{"compound": "Ti3C2Ge MAX phase", "method": "r2SCAN+SOC", "atomic volume [A^3/atom]": 12}
{"compound": "NbAu4", "space_group": "C2/m", "method": "DFT-r2SCAN", "atomic volume [A^3/atom]": 17}
{"compound": "La2Au", "space_group": "R-3m", "system": "cell parameters taken from La2Rh", "method": "DFT-r2SCAN", "theoretical bandgap [eV]": 0.0}
{"compound": "TlHPbF6", "space_group": "P1", "method": "DFT-PBEsol", "elastic Debye temperature θD [K]": 149.5}